First-principles data

* Ba2Ag4Bi3Sb [P-4m2]: r2SCAN+SOC density of states within about 0.4 eV of the Fermi energy 0.314 states/eV per atom
* Y2OI2 [C2/m]: rev-vdW-DF2 volume 28.8 A^3/atom
* trigonal Sb1 Te1 [P$\bar{3}$m1, No. 164], P atom occupying a Sb lattice site (site 2 of 3), 1 out of 24: r2SCAN (remark: doubtful: it includes the strain energy of another functional's geometry) energy of substitution 0.89 eV
* orthorhombic Co1 Nb1 Ta1 [Fmmm, No. 69], Zn atom occupying a Co lattice site, 1 out of 12: BEEF-vdW energy of substitution 1.11 eV
* tetragonal In1 N7 Sc6 [I4/mmm, No. 139], C atom occupying a N lattice site (site 3 of 4), 7.14% C-doped: r2SCAN cell length a 3.204 angstrom, unit-cell edge length c 31.83 angstrom, average nearest-neighbor distance at the 6-coordinate dopant site 2.276 angstrom, change in average atomic volume 0.828 %
* Rb2BaSn2Se4 [C2/m]: SevenNet-l3i5 (machine-learned potential) volume 37.0 A^3/atom
* tetragonal Nb2 P4 Si4 Ta1 W1 [I4mm, No. 107]: PBEsol aggregate compressional wave velocity V$_{P}$ 6.923 km s⁻¹, transverse sound velocity v$_{t}$ of the polycrystalline aggregate 4.065 km s⁻¹, θ$_{D}$^el 548.7 K
* IrIn2 [Fm-3m], neutral Ir interstitial, 24-atom cell: HSE06 density of states within about 0.4 eV of the Fermi energy 0.341 states/eV per atom
* cubic Co4 Mo4 Ti7 V1 [Fd$\bar{3}$m, No. 227], dopants on mutually distant sites: r2SCAN density of states within about 0.4 eV of the Fermi energy 0.783 states/eV per atom
* monoclinic Ba2 O3 Zn1 [C2/c, No. 15], Ge atom occupying a Zn lattice site, 1 out of 4: r2SCANh calculated maximum bandgap in the neighbourhood of the Fermi energy 3.162 eV, calculated HOMO-LUMO energy gap ΔE$_{HL}$ 3.162 eV
* Mo4Al3 [I4/mmm], neutral Mo vacancy (next to 5 Al and 9 Mo), 35-atom cell, Al-rich: r2SCAN defect formation energy 1.80 eV
* La3YBi3Sb [Amm2]: r2SCAN density of states within about 0.4 eV of the Fermi energy 0.124 states/eV per atom, mixing energy relative to La$_{3}$YSb$_{4}$ and La$_{3}$YBi$_{4}$ in the Cmmm structure 1.950 meV atom⁻¹
* AuInSn [Cm], Zn substituting for In (site 2 of 4), 1 in 12: PBEsol energy of substitution 0.29 eV
* Cr1 Gd1 O4, thin film exposing the (110) face, around 10 angstroms thick, outermost oxygen swapped out for sulfur: PBEsol+DMFT (remark: 4f levels left out) calculated electronic band gap 0.57 eV
* monoclinic Au3 Ca1 Sn3 (010) surface [P2$_{1}$/m, No. 11], 9.4 Å thin film: r2SCAN+SOC work function Φ 4.16 eV
* tetragonal Al5 Co4 V1 (101) surface [P4/mmm, No. 123], 5.5 Å thin film: PBEsol calculated electronic band gap 0.00 eV
* NiAgCu2In2 [P3m1], (11-20) surface, 4.4 Å film: HSE06 (remark: doubtful: it includes the strain energy of another functional's geometry) surface energy σ 0.91 J m⁻²
* CaYAgS3 [P21/m], (100) surface, 7.3 Å film: HISS electron affinity χ 3.80 eV
* hexagonal Ag3 In6 Sr2 [P$\bar{6}$2m, No. 189]: PBEsol density of states within about 0.4 eV of the Fermi energy 0.403 states/eV per atom
* rhombohedral Bi2 Po1 Se2 [R3m, No. 160], 2D slab, 3L: TASK (remark: doubtful) work function Φ 6.20 eV
* AlSi13C2Ge12 [P1]: PBEsol calculated maximum bandgap in the neighbourhood of the Fermi energy 0.352 eV, calculated HOMO-LUMO energy gap ΔE$_{HL}$ 0.000 eV
* rhombohedral At1 Ca2 Sb1 [R$\bar{3}$m, No. 166], neutral He at an interstitial site, supercell of 28 atoms: r2SCAN maximum host-atom displacement 0.266 angstrom
* orthorhombic Bi1 Cu1 Zn1 [Cmcm, No. 63], 2D slab, 1-layer slab: PBEsol+D3(BJ) density of states within about 0.2 eV of the Fermi energy 0.252 states/eV per atom
* rhombohedral Cu3 Pd3 Pt1 [R$\bar{3}$, No. 148]: r2SCAN density of states within about 0.4 eV of the Fermi energy 0.866 states/eV per atom
* cubic Hf1 Ir1 Rh1 Sc1 [F$\bar{4}$3m, No. 216], neutral Rh vacancy, 32-atom supercell, elemental reference states: PET-OMat-S (machine-learned potential) defect formation energy 1.46 eV
* trigonal Pt2 Ru1 Sc3 (10$\bar{1}$0) surface [P$\bar{3}$m1, No. 164], 7.9 Å thin film: HSE06 work function Φ 3.54 eV
* tetragonal Br2 Cs1 (110) surface [I4/mmm, No. 139], 6.9 Å thin film: MS1 electron affinity χ 2.99 eV
* tetragonal Pb3 Se4 Sn1 (110) surface [P4/mmm, No. 123], 15.1 Å thin film: LDA electron affinity χ 4.17 eV
* trigonal Pt3 S1 Se7 Sn1 [P3m1, No. 156]: r2SCAN+D3(BJ) density of states within about 0.4 eV of the Fermi energy 0.121 states/eV per atom
* Zn2GeO4 [I41/amd], Bi substituting for Ge, 1 in 4: DD-PBE0 calculated HOMO-LUMO energy gap ΔE$_{HL}$ 0.000 eV
* CaF2-type FeSi$_{2}$ (110) surface, 3.8 Å thin film: r2SCAN density of states within about 0.2 eV of the Fermi energy 0.423 states/eV per atom
* monoclinic C1 N2 Ru1 Ta2 [Pm, No. 6]: PBEsol+DMFT calculated electronic band gap 0.00 eV